Calculated properties

| compound | space group | case | method | mean Zr-site bond distance (CN = 12) [Å] |
|---|---|---|---|---|
| ZrTi₃Si₃Ge | Pm | - | PBEsol | 2.940 |
| Zr2Ga6C | Fm-3m | on the lattice of Ti2Ga6C | PBEsol | 2.877 |